tetragonal tungsten bronze Nb$_5$TbK$_2$O$_{15}$ | GW (G₀W₀@r2SCAN) (remark: 4f levels left out) | calculated band gap: 3.52 eV
monoclinic MoZrAlS$_5$ (space group C2/m, #12) | r2SCAN+rVV10 | formation energy: -1.33 eV per atom
monoclinic Cr$_9$Cd$_3$TeS$_{15}$ (space group Pm, #6) | hybrid DFT (HSE06) | calculated smallest direct band-gap energy E$_g$,dir: 1.33 eV | ρ$_{calc}$: 4.27 g/cm³ | ΔE vs. competing phases: 26 meV/atom
Cr2MnGe (space group P4/nmm) | DFT (r2SCAN) | net spin moment: 0.00 μ_B/atom
orthorhombic In$_2$Ca$_2$SrN$_4$ (space group Pnnm, #58) | DFT (r2SCAN) | volume: 16.8 Å^3/atom
cubic iridium(III) oxide (space group Ia$\bar{3}$, #206) | DFT (r2SCAN) | ρ$_{calc}$: 12.66 g/cm³ | E$_{coh}$ per atom: 4.91 eV per atom
monoclinic Mn$_3$SrO$_4$ (space group Cm, #8) | r2SCAN+U | formation energy: -2.22 eV per atom
orthorhombic VSn$_2$O$_6$ (space group Amm2, #38) | r2SCAN+U+rVV10 | calculated band gap: 0.97 eV
Co4GeSi (space group Pna21) | DFT (PBEsol) | volume: 10.8 Å^3/atom
orthorhombic MnCo$_3$O$_8$ (space group Cmmm, #65), (100)-oriented surface | DFT (r2SCAN) | vacuum work function: 7.09 eV
NbMn2 (space group P63/mmc), double counting: fixed, bands: r2scan, kelvin: 600 | r2SCAN+DMFT at 600 K with a fixed double counting, paramagnetic | DMFT-calculated electronic gap of the paramagnet: 0.0 eV | largest long-time local moment (z component, paramagnetic DMFT): 0.90 Bohr magnetons | max. local √⟨m_z²⟩ (DMFT): 2.22 Bohr magnetons
tetragonal AlInMg$_2$Dy$_2$La$_2$ (space group P$\bar{4}$m2, #115) | DFT (r2SCAN) | bulk elastic modulus: 49 GPa